DFT results

DyCuAl intermetallic in P6̄2m by r²SCAN (remark: metallic, and in good metals electrons carry most of the heat) -> electronic thermal conductivity by Wiedemann Franz at 300 K 20 W/(m K), bulk over shear modulus 2.03, longitudinal sound speed 4.47 km/s, transverse sound speed 2.44 km/s, mean sound speed 2.72 km/s, Debye temperature 304 K, minimum lattice thermal conductivity 0.74 W/(m K)
Y₂CuGa intermetallic in P4/mmm by r²SCAN (remark: metallic, and in good metals electrons carry most of the heat) -> electronic thermal conductivity by Wiedemann Franz at 300 K 18 W/(m K), bulk over shear modulus 1.81, longitudinal sound speed 4.62 km/s, transverse sound speed 2.60 km/s, mean sound speed 2.90 km/s, Debye temperature 308 K, minimum lattice thermal conductivity 0.70 W/(m K)
VWNiIr in Pmmm by r²SCAN (remark: metallic, and in good metals electrons carry most of the heat) -> electronic thermal conductivity by Wiedemann Franz at 300 K 57 W/(m K), bulk over shear modulus 2.12, longitudinal sound speed 5.59 km/s, transverse sound speed 3.01 km/s, mean sound speed 3.36 km/s, Debye temperature 422 K, minimum lattice thermal conductivity 1.2 W/(m K)
Pd₃AuZn₄ intermetallic in P4/mmm by r²SCAN (remark: metallic, and in good metals electrons carry most of the heat) -> electronic thermal conductivity by Wiedemann Franz at 300 K 88 W/(m K), bulk over shear modulus 3.76, longitudinal sound speed 4.29 km/s, transverse sound speed 1.90 km/s, mean sound speed 2.15 km/s, Debye temperature 263 K, minimum lattice thermal conductivity 0.76 W/(m K)
Nb₄AlSnC₂ (niobium aluminum tin carbide) in P6̄m2 by r²SCAN (remark: metallic, and in good metals electrons carry most of the heat) -> electronic thermal conductivity by Wiedemann Franz at 300 K 27 W/(m K), bulk over shear modulus 1.73, longitudinal sound speed 6.47 km/s, transverse sound speed 3.70 km/s, mean sound speed 4.11 km/s, Debye temperature 494 K, minimum lattice thermal conductivity 1.3 W/(m K)
ordered Ta₁.₅Nb₁.₅Ir in Pmm2 by r²SCAN (remark: metallic, and in good metals electrons carry most of the heat) -> electronic thermal conductivity by Wiedemann Franz at 300 K 33 W/(m K), bulk over shear modulus 2.00, longitudinal sound speed 5.29 km/s, transverse sound speed 2.89 km/s, mean sound speed 3.23 km/s, Debye temperature 374 K, minimum lattice thermal conductivity 0.93 W/(m K)
ScNb₂Al₄ intermetallic in I4/mmm by r²SCAN (remark: metallic, and in good metals electrons carry most of the heat) -> electronic thermal conductivity by Wiedemann Franz at 300 K 33 W/(m K), bulk over shear modulus 1.48, longitudinal sound speed 7.22 km/s, transverse sound speed 4.31 km/s, mean sound speed 4.77 km/s, Debye temperature 544 K, minimum lattice thermal conductivity 1.3 W/(m K)
Sn₂AsSe in R3̄m by r2SCAN+rVV10 (remark: metallic, and in good metals electrons carry most of the heat) -> electronic thermal conductivity by Wiedemann Franz at 300 K (PBEsol) 20 W/(m K), bulk over shear modulus 3.10, longitudinal sound speed 3.77 km/s, transverse sound speed 1.79 km/s, mean sound speed 2.01 km/s, Debye temperature 206 K, minimum lattice thermal conductivity 0.48 W/(m K)
LiPdIn2 in Fm-3m by r²SCAN (remark: metallic, and in good metals electrons carry most of the heat) -> electronic thermal conductivity by Wiedemann Franz at 300 K 76 W/(m K), bulk over shear modulus 2.48, longitudinal sound speed 3.92 km/s, transverse sound speed 2.01 km/s, mean sound speed 2.25 km/s, Debye temperature 258 K, minimum lattice thermal conductivity 0.65 W/(m K)
CuAl intermetallic in Cmcm by r²SCAN (remark: metallic, and in good metals electrons carry most of the heat) -> electronic thermal conductivity by Wiedemann Franz at 300 K 140 W/(m K), bulk over shear modulus 2.99, longitudinal sound speed 5.72 km/s, transverse sound speed 2.75 km/s, mean sound speed 3.09 km/s, Debye temperature 389 K, minimum lattice thermal conductivity 1.1 W/(m K)
CaGaN (calcium gallium nitride) in P4/nmm by r²SCAN (remark: metallic, and in good metals electrons carry most of the heat) -> electronic thermal conductivity by Wiedemann Franz at 300 K 52 W/(m K), bulk over shear modulus 1.47, longitudinal sound speed 6.08 km/s, transverse sound speed 3.63 km/s, mean sound speed 4.02 km/s, Debye temperature 476 K, minimum lattice thermal conductivity 1.2 W/(m K)
CsGa₇ intermetallic in R3̄m by r²SCAN (remark: metallic, and in good metals electrons carry most of the heat) -> electronic thermal conductivity by Wiedemann Franz at 300 K 7.3 W/(m K), bulk over shear modulus 1.73, longitudinal sound speed 3.73 km/s, transverse sound speed 2.13 km/s, mean sound speed 2.37 km/s, Debye temperature 248 K, minimum lattice thermal conductivity 0.55 W/(m K)
ZrSi2-type LuGe₂ by r²SCAN (remark: metallic, and in good metals electrons carry most of the heat) -> electronic thermal conductivity by Wiedemann Franz at 300 K 31 W/(m K), bulk over shear modulus 1.55, longitudinal sound speed 4.12 km/s, transverse sound speed 2.43 km/s, mean sound speed 2.69 km/s, Debye temperature 295 K, minimum lattice thermal conductivity 0.68 W/(m K)
ScCuGa₂ intermetallic in Cmcm by r²SCAN (remark: metallic, and in good metals electrons carry most of the heat) -> electronic thermal conductivity by Wiedemann Franz at 300 K 31 W/(m K), bulk over shear modulus 1.67, longitudinal sound speed 5.39 km/s, transverse sound speed 3.11 km/s, mean sound speed 3.46 km/s, Debye temperature 410 K, minimum lattice thermal conductivity 1.0 W/(m K)
Y₃ZrO (yttrium zirconium oxide) in Pm3̄m by r²SCAN (remark: metallic, and in good metals electrons carry most of the heat) -> electronic thermal conductivity by Wiedemann Franz at 300 K 14 W/(m K), bulk over shear modulus 1.77, longitudinal sound speed 4.84 km/s, transverse sound speed 2.75 km/s, mean sound speed 3.05 km/s, Debye temperature 318 K, minimum lattice thermal conductivity 0.70 W/(m K)
SrRu₂B₂ (strontium ruthenium boride) in I4/mmm by r²SCAN (remark: metallic, and in good metals electrons carry most of the heat) -> electronic thermal conductivity by Wiedemann Franz at 300 K 13 W/(m K), bulk over shear modulus 2.17, longitudinal sound speed 5.18 km/s, transverse sound speed 2.77 km/s, mean sound speed 3.09 km/s, Debye temperature 359 K, minimum lattice thermal conductivity 0.91 W/(m K)
YPt₃P (yttrium platinum phosphide) in I4mm by r²SCAN (remark: metallic, and in good metals electrons carry most of the heat) -> electronic thermal conductivity by Wiedemann Franz at 300 K 31 W/(m K), bulk over shear modulus 2.78, longitudinal sound speed 4.49 km/s, transverse sound speed 2.21 km/s, mean sound speed 2.48 km/s, Debye temperature 286 K, minimum lattice thermal conductivity 0.74 W/(m K)
Ni₆SnAs (nickel tin arsenide) in P4/mmm by r²SCAN (remark: metallic, and in good metals electrons carry most of the heat) -> electronic thermal conductivity by Wiedemann Franz at 300 K 23 W/(m K), bulk over shear modulus 2.54, longitudinal sound speed 5.59 km/s, transverse sound speed 2.84 km/s, mean sound speed 3.18 km/s, Debye temperature 415 K, minimum lattice thermal conductivity 1.2 W/(m K)
Pd₅AgS (palladium silver sulfide) in P4/mmm by r²SCAN (remark: metallic, and in good metals electrons carry most of the heat) -> electronic thermal conductivity by Wiedemann Franz at 300 K 38 W/(m K), bulk over shear modulus 3.82, longitudinal sound speed 4.51 km/s, transverse sound speed 1.99 km/s, mean sound speed 2.24 km/s, Debye temperature 268 K, minimum lattice thermal conductivity 0.76 W/(m K)
Sc2PSe in R-3m by r²SCAN (remark: metallic, and in good metals electrons carry most of the heat) -> electronic thermal conductivity by Wiedemann Franz at 300 K 41 W/(m K), bulk over shear modulus 1.45, longitudinal sound speed 6.52 km/s, transverse sound speed 3.91 km/s, mean sound speed 4.33 km/s, Debye temperature 478 K, minimum lattice thermal conductivity 1.1 W/(m K)
Sc2ZrN3 in P-3m1 by r²SCAN (remark: metallic, and in good metals electrons carry most of the heat) -> electronic thermal conductivity by Wiedemann Franz at 300 K 40 W/(m K), bulk over shear modulus 1.32, longitudinal sound speed 9.30 km/s, transverse sound speed 5.71 km/s, mean sound speed 6.30 km/s, Debye temperature 829 K, minimum lattice thermal conductivity 2.3 W/(m K)
Sc3Ir2PdSn3 in P-62m by r²SCAN (remark: metallic, and in good metals electrons carry most of the heat) -> electronic thermal conductivity by Wiedemann Franz at 300 K 15 W/(m K), bulk over shear modulus 2.04, longitudinal sound speed 4.80 km/s, transverse sound speed 2.61 km/s, mean sound speed 2.91 km/s, Debye temperature 327 K, minimum lattice thermal conductivity 0.79 W/(m K)
ScMgCu₄ intermetallic in F4̄3m by r²SCAN (remark: metallic, and in good metals electrons carry most of the heat) -> electronic thermal conductivity by Wiedemann Franz at 300 K 55 W/(m K), bulk over shear modulus 2.03, longitudinal sound speed 5.49 km/s, transverse sound speed 2.99 km/s, mean sound speed 3.34 km/s, Debye temperature 410 K, minimum lattice thermal conductivity 1.1 W/(m K)
NdCoSi₂ (neodymium cobalt silicide) in Cmcm by r²SCAN (remark: metallic, and in good metals electrons carry most of the heat) -> electronic thermal conductivity by Wiedemann Franz at 300 K 21 W/(m K), bulk over shear modulus 1.87, longitudinal sound speed 5.85 km/s, transverse sound speed 3.27 km/s, mean sound speed 3.64 km/s, Debye temperature 420 K, minimum lattice thermal conductivity 1.0 W/(m K)